Simulation summary

crystal & case & functional & remark & result \\
\hline
bare Au(111) & ordered monolayer of the amine C6H7N (R-NH2 → RNH2*, R = phenyl) & rev-vdW-DF2 & not checked against measurements; without the herringbone reconstruction; a small difference, which magnifies errors; at one density or more, not every molecule is bonded to the surface & reaction energy per additional molecule as coverage goes from 3.43 to 3.92 nm⁻² (negative if favourable) -1.6 eV \\
clean aluminum (111) surface & ordered monolayer of the amine C8H19N (R-NH2 → RNH2*, R = octyl) & r2SCAN+rVV10 on rev-vdW-DF2 geometries & not checked against measurements; a thicker slab binds a little more weakly; a small difference, which magnifies errors & reaction energy per additional molecule as coverage goes from 3.63 to 4.15 nm⁻² (negative if favourable) -0.9 eV; reaction energy per additional molecule as coverage goes from 4.15 to 4.84 nm⁻² (negative if favourable) -0.8 eV \\
bare GaN(10-10) & ordered monolayer of the thiol C11H24OS (R-SH → RS* + H*, R = 11-hydroxyundecyl, H* on a surface anion) & r2SCAN+rVV10 on rev-vdW-DF2 geometries & not checked against measurements; a small difference, which magnifies errors & reaction energy per additional molecule as coverage goes from 2.43 to 3.04 nm⁻² (negative if favourable) -4.1 eV; reaction energy per additional molecule as coverage goes from 3.04 to 4.06 nm⁻² (negative if favourable) -4.1 eV \\
bare TiN(100) & ordered monolayer of C6H6O (R-OH → RO* + ½ H2, R = phenyl) & optB88-vdW on rev-vdW-DF2 geometries & not checked against measurements; a small difference, which magnifies errors; at one density or more, a ring has leant over, and binds through its carbons & reaction energy per additional molecule as coverage goes from 3.20 to 3.74 nm⁻² (negative if favourable) -0.9 eV \\
clean rhodium (111) surface & ordered monolayer of the carboxylic acid C7HF5O2 (R-COOH → RCOO* + ½ H2, R = pentafluorophenyl) & optB88-vdW on rev-vdW-DF2 geometries & not checked against measurements; a small difference, which magnifies errors & reaction energy per additional molecule as coverage goes from 2.68 to 3.22 nm⁻² (negative if favourable) -2.3 eV; reaction energy per additional molecule as coverage goes from 3.22 to 4.02 nm⁻² (negative if favourable) -2.3 eV \\
pristine (100) face of MgO & ordered monolayer of the phosphonic acid C10H6F17O3P (R-PO(OH)2 → RPO3H* + H*, R = 1H,1H,2H,2H-perfluorodecyl, H* on a surface anion) & optB88-vdW on rev-vdW-DF2 geometries & not checked against measurements; a small difference, which magnifies errors & reaction energy per additional molecule as coverage goes from 2.84 to 3.25 nm⁻² (negative if favourable) -5.4 eV \\
clean silver (111) surface & ordered monolayer of the sulfonic acid C10H5F17O3S (R-SO3H → RSO3* + ½ H2, R = 1H,1H,2H,2H-perfluorodecyl) & BEEF-vdW on rev-vdW-DF2 geometries & not checked against measurements; a small difference, which magnifies errors & reaction energy per additional molecule as coverage goes from 2.32 to 2.78 nm⁻² (negative if favourable) -2.2 eV; reaction energy per additional molecule as coverage goes from 2.78 to 3.47 nm⁻² (negative if favourable) -1.5 eV \\
bare Co(0001) & ordered monolayer of the phosphonic acid C12H11O3P (R-PO(OH)2 → RPO3H* + ½ H2, R = biphenyl-4-yl) & BEEF-vdW on rev-vdW-DF2 geometries & not checked against measurements; a small difference, which magnifies errors & reaction energy per additional molecule as coverage goes from 3.17 to 3.81 nm⁻² (negative if favourable) -1.5 eV; reaction energy per additional molecule as coverage goes from 3.81 to 4.76 nm⁻² (negative if favourable) -0.1 eV \\
pristine (10$\bar{1}$0) face of AlN & ordered monolayer of the phosphonic acid C11H25O4P (R-PO(OH)2 → RPO3H* + H*, R = 11-hydroxyundecyl, H* on a surface anion) & r2SCAN+rVV10 on rev-vdW-DF2 geometries & not checked against measurements; a small difference, which magnifies errors; at one density or more, protons moved, so the layer isn't quite the equation's product; at one density or more, the molecules pull a cation off the surface, and may etch it & reaction energy per additional molecule as coverage goes from 3.24 to 4.32 nm⁻² (negative if favourable) -4.2 eV \\
clean iridium (111) surface & ordered monolayer of the sulfonic acid C12H26O3S (R-SO3H → RSO3* + ½ H2, R = dodecyl) & r2SCAN+rVV10 on rev-vdW-DF2 geometries & not checked against measurements; a thicker slab probably binds a little more strongly; a small difference, which magnifies errors & reaction energy per additional molecule as coverage goes from 3.93 to 4.49 nm⁻² (negative if favourable) -2.2 eV; reaction energy per additional molecule as coverage goes from 4.49 to 5.24 nm⁻² (negative if favourable) -1.2 eV \\
(111) face of Ge with one Ge–H bond per top-layer atom & ordered monolayer of the alkyne C14H26 (Ge-H* + R-C≡CH → Ge-CH=CHR*, R = dodecyl) & rev-vdW-DF2 & not checked against measurements; a small difference, which magnifies errors & reaction energy per additional molecule as coverage goes from 3.61 to 4.81 nm⁻² (negative if favourable) -3.1 eV \\
pristine (100) face of ZrN & ordered monolayer of the carboxylic acid C7H6O2 (R-COOH → RCOO* + ½ H2, R = phenyl) & BEEF-vdW on rev-vdW-DF2 geometries & not checked against measurements; a small difference, which magnifies errors & reaction energy per additional molecule as coverage goes from 3.18 to 3.82 nm⁻² (negative if favourable) -3.6 eV; reaction energy per additional molecule as coverage goes from 3.82 to 4.77 nm⁻² (negative if favourable) -3.0 eV \\
bare ($\bar{1}$11)-oriented monoclinic HfO$_{2}$ surface & ordered monolayer of the phosphonic acid C7H9O3P (R-PO(OH)2 → RPO3H* + H*, R = benzyl, H* on a surface anion) & optB88-vdW on rev-vdW-DF2 geometries & not checked against measurements; a small difference, which magnifies errors; at one density or more, a proton has passed between the heads, so the equation gives their average form; at one density or more, protons moved, so the layer isn't quite the equation's product & reaction energy per additional molecule as coverage goes from 2.29 to 4.58 nm⁻² (negative if favourable) -2.1 eV \\
bare (001)-oriented monoclinic ZrO$_{2}$ surface & ordered monolayer of the alcohol C8H18O (R-OH → RO* + H*, R = octyl, H* on a surface anion) & optB88-vdW on rev-vdW-DF2 geometries & not checked against measurements; the surface may rebuild to a lower form; a small difference, which magnifies errors & reaction energy per additional molecule as coverage goes from 2.48 to 3.73 nm⁻² (negative if favourable) -2.9 eV \\
bare β-Mo2N(001) & ordered monolayer of the thiol C18H38S (R-SH → RS* + ½ H2, R = octadecyl) & rev-vdW-DF2 & not checked against measurements; r2SCAN+rVV10's magnetism here may be an artefact; the uncoated surface has a lower, rebuilt form; a small difference, which magnifies errors & reaction energy per additional molecule as coverage goes from 3.69 to 5.54 nm⁻² (negative if favourable) -3.0 eV \\
bare Ti(0001) & ordered monolayer of the carboxylic acid C9H18O2 (R-COOH → RCOO* + ½ H2, R = octyl) & BEEF-vdW on rev-vdW-DF2 geometries & not checked against measurements; r2SCAN+rVV10's magnetism here may be an artefact; a small difference, which magnifies errors; at one density or more, a carboxylate has bent over, and binds through its carbon too; at one density or more, without spin, though the layer may be magnetic & reaction energy per additional molecule as coverage goes from 3.85 to 4.49 nm⁻² (negative if favourable) -4.2 eV; reaction energy per additional molecule as coverage goes from 4.49 to 5.39 nm⁻² (negative if favourable) -1.6 eV \\